{"formula": "Sr8BiAl11O24Se2", "sg": "P-4", "xc": "HSE06 hybrid DFT", "formation energy [eV per atom]": -2.94}
{"formula": "Hf2 Zn1", "sg": "I4/mmm", "xc": "r2SCAN meta-GGA", "magnetic moment per atom [μB per atom]": 0.00}